Computed values

## Mg₃Se₂S in Cc
derived from AMSET without the carriers' screening of phonons (r2SCAN's bands fitted to HSE06's, with spin-orbit coupling), and from the phonons' Boltzmann equation (r2SCAN) results
peak n-type ZT at 900 K with the lattice thermal conductivity scaled from 300 K: 0.091